Simulation summary

- 2H-MoTe₂ (space group P63/mmc) doped with 1.6×10²¹ cm⁻³ niobium occupying 12.5% of the molybdenum sites, bulk layered crystal, periodic array of neutral dopants, at the undoped r2SCAN+rVV10 lattice, no spin-orbit coupling: LAK on r2SCAN+rVV10 geometries (remark: not checked against measurements) E_c(minority spin) − E_c(majority spin) 0.038 eV